compound  system  method  remark  result
amorphous InGaZnO4 (a-InGaZnO4)  O atom (bonded to 1 Ga and 2 Zn; 3.77 Å from the defect) at an O vacancy (charge +2; the missing O was bonded to 2 In and 1 Zn; nearest metals In at 1.9 Å, In at 2.3 Å, Zn at 2.4 Å, Ga at 3.4 Å and Ga at 3.5 Å)  LAK on r²SCAN geometries  such values missed their lab check; a learned potential made the glass; includes a lasting rearrangement of the glass  C_Q(¹⁷O) 4.34 MHz
the gas-phase dissociation ZrHF2⁻ → ZrHF⁻ + F  -  ωB97M-V//ωB97X-D3(BJ)  not checked against measurements  energy change on dissociation at 0 K 6.92 eV